Computed values

Within HSE06 on r2SCAN geometries, an O atom (bonded to 4 Zn; 2.71 Å from the defect) at an O vacancy holding two H (charge +2; as one H on metal and a hydroxyl; the missing O was bonded to 3 In and 1 Zn; nearest metals In at 2.2 Å, In at 2.4 Å, Zn at 2.5 Å, In at 3.1 Å and In at 3.2 Å) in amorphous phase of In-Ga-Zn-O with 1:3:6 cation stoichiometry (remark: such values missed their lab check; a learned potential made the glass) is found to have a nuclear quadrupole coupling constant C_Q of ¹⁷O of 2.38 MHz.